Computed values

Task: estimate the DFT-HSE06 result for CuAu-type In<sub>0.5</sub>Ga<sub>0.5</sub>P (remark: doubtful: it includes the strain energy of another functional's geometry).
Answer: excess enthalpy over a mechanical mixture of F-43m InP and F-43m GaP 26.83 meV per atom

Q: What does PBEsol+D3(BJ) give for luzonite-type In<sub>0.25</sub>Ga<sub>0.75</sub>P (remark: doubtful: it includes the strain energy of another functional's geometry)?
A: The excess enthalpy over a mechanical mixture of F-43m InP and F-43m GaP is 14.72 meV per atom.